First-principles data

r2SCAN meta-GGA gives HgZn2 [Cmmm] a volume of 17.3 Å³ per atom.

at 0 K, r2SCAN+rVV10 predicts that YAl2SbSe6 [Pm] has a largest clamped Pockels coefficient r of 16.92 pm/V, a clamped n³r in the best direction of 347.0 pm/V and a largest clamped n³r over the permittivity along the field of 9.37 pm/V.

r2SCAN meta-GGA predicts that B5C2N5 [P3m1] has a net moment of 0.00 μB per atom.

r2SCAN+rVV10 predicts that InAlSe3 [Cmc21] has an energy of formation of -0.84 eV per atom.